Q: What does PBEsol give for the neutral Al vacancy (site 1 of 3) in monoclinic Al3CoNi3Pt (space group No. 6) (24-atom host supercell)?
A: The density of electronic states g(E) within roughly 0.4 eV on either side of the Fermi level is 0.734 states/eV per atom.

Q: What does PBEsol give for tetragonal ordered Ta0.75Nb0.25Co2 (space group No. 115)?
A: The density of electronic states g(E) within roughly 0.4 eV on either side of the Fermi level is 1.430 states/eV per atom, the spin polarization near the Fermi level is -7.00 % and the highest spin moment of any atom is 0.232 μB.

Task: estimate the PBEsol result for monoclinic Ge4Pt2Ta3Zr (space group No. 8).
Answer: density of electronic states g(E) within roughly 0.4 eV on either side of the Fermi level 0.389 states/eV per atom, polycrystalline shear modulus in the Voigt-Reuss-Hill approximation 38.77 GPa, aggregate Young's modulus Y (VRH) 108.7 GPa, highest phonon frequency at q = 0 for the cell used in the calculation 293.1 cm^-1, Poisson's ratio (Voigt–Reuss–Hill average) 0.402 and longitudinal wave speed cL in a polycrystal 4.241 km/s

Task: estimate the PBEsol result for CoPd5 (space group R32).
Answer: density of electronic states g(E) within roughly 0.4 eV on either side of the Fermi level 1.414 states/eV per atom, spin polarization near the Fermi level -47.59 % and highest spin moment of any atom 2.203 μB

Q: What does PBEsol give for gamma-AlTi?
A: The density of electronic states g(E) within roughly 0.4 eV on either side of the Fermi level is 0.902 states/eV per atom.

Q: What does rVV10 give for monoclinic Nb4Ru (space group No. 12)?
A: The density of electronic states g(E) within roughly 0.4 eV on either side of the Fermi level is 0.692 states/eV per atom.

Q: What does r2SCAN give for a Li substitutional in bcc Fe (sublattice concentration 1/32)?
A: The density of electronic states g(E) within roughly 0.4 eV on either side of the Fermi level is 0.753 states/eV per atom, the spin polarization near the Fermi level is -63.37 %, the total spin moment ms of the cell is 82.01 μB and the highest spin moment of any atom is 2.859 μB.

Q: What does HISS give for a Pd dopant on a Rh site in orthorhombic MgRhZr (space group No. 62) (sublattice concentration 1/8)?
A: The density of electronic states g(E) within roughly 0.4 eV on either side of the Fermi level is 0.465 states/eV per atom.

Q: What does r²SCAN+rVV10 give for an Au dopant on a Cr site (4-fold site) in cubic C6Cr23 (space group No. 225) (sublattice concentration 1/23)?
A: The density of electronic states g(E) within roughly 0.4 eV on either side of the Fermi level is 0.791 states/eV per atom.

Task: estimate the HSE06 result for a N dopant on a C site (site 2 of 3) in tetragonal C5NbSi4 (space group No. 119) (sublattice concentration 1/25).
Answer: density of electronic states g(E) within roughly 0.4 eV on either side of the Fermi level 0.257 states/eV per atom

Task: estimate the PBEsol result for Ag2CuSbSe4 (space group I-42m).
Answer: density of electronic states g(E) within roughly 0.4 eV on either side of the Fermi level 0.414 states/eV per atom

Q: What does r2SCAN give for a Cd dopant on a Sb site in tetragonal AlSb4SnZr10 (space group No. 97) (with 12.5% cadmium)?
A: The density of electronic states g(E) within roughly 0.4 eV on either side of the Fermi level is 0.702 states/eV per atom.

Task: estimate the HSEsol result for the neutral Ag vacancy (next to 6 Ag, 2 Au and 4 Pt) in orthorhombic Ag2AuPt (space group No. 25) (32-atom host supercell).
Answer: density of electronic states g(E) within roughly 0.4 eV on either side of the Fermi level 0.276 states/eV per atom

Q: What does r2SCAN give for Sn substituting for Ga in La4Ga2Al (space group R-3m) (1 in 8)?
A: The density of electronic states g(E) within roughly 0.4 eV on either side of the Fermi level is 0.878 states/eV per atom.

Task: estimate the PBEsol result for W8Cr (space group I4/mmm).
Answer: density of electronic states g(E) within roughly 0.4 eV on either side of the Fermi level 0.542 states/eV per atom

Q: What does HSE06 give for neutral antisite Sc on the Ca sublattice in tetragonal CaSbSc (space group No. 129) (24-atom host supercell)?
A: The density of electronic states g(E) within roughly 0.4 eV on either side of the Fermi level is 0.543 states/eV per atom.